Simulation summary

ωB97M-V/SMD//B3LYP-D4 predicts that the aqueous SiH2(OH)-SnH3 + OH⁻ reaction (Si–Sn cleavage, SiGeSn cluster model) (plus 3 explicit H2O, etchant conc. 1 M, proceeding associatively) (remark: this method missed its lab check) has an electronic energy of the reactant complex relative to the separated reactants of -76.7 kJ/mol, an electronic energy of the first transition state relative to the separated reactants (Si-O forms and H transfer) of -33.1 kJ/mol, an electronic energy of the first intermediate relative to the separated reactants (adduct) of -63.9 kJ/mol, an electronic energy of the second transition state relative to the separated reactants (Si-Sn breaks) of -57.4 kJ/mol, an electronic energy of the second intermediate relative to the separated reactants (with the bond broken and a new group on the center) of -137.1 kJ/mol and an electronic energy of the third transition state relative to the separated reactants (H transfer) of -81.0 kJ/mol. HSE06 on r2SCAN geometries gives a Zn atom (bonded to 4 O; 3.54 Å from the defect) at an O vacancy (charge 0; the missing O was bonded to 1 In, 1 Ga and 1 Zn; nearest metals Ga at 1.4 Å, Zn at 1.6 Å, In at 2.4 Å, Ga at 3.1 Å and In at 3.4 Å) in amorphous 1:3:2 indium-gallium-zinc oxide (remark: such values missed their lab check; a learned potential made the glass) a quadrupole coupling C_Q of ⁶⁷Zn of 26.1 MHz. LAK on r2SCAN geometries predicts that an O atom (bonded to 1 In and 3 Zn; 3.06 Å from the defect) (the higher in coupling of 2 such) at an O vacancy (charge +2; the missing O was bonded to 1 In and 3 Zn; nearest metals In at 2.1 Å, Zn at 2.3 Å, Zn at 2.7 Å, Zn at 3.1 Å and Zn at 3.2 Å) in amorphous In-Zn oxide (In:Zn = 1:3) (remark: such values missed their lab check; a learned potential made the glass) has a quadrupole coupling C_Q of ¹⁷O of 2.76 MHz. B2GP-PLYP-D3(BJ)//ωB97X-D3(BJ) gives the gas-phase ion-pair formation e⁻ + GeMe3(NEt2) → GeMe3⁻ + NEt2⁺ (rearranged) + e⁻ (remark: not checked against measurements) a thermochemical threshold energy at 0 K of 7.15 eV.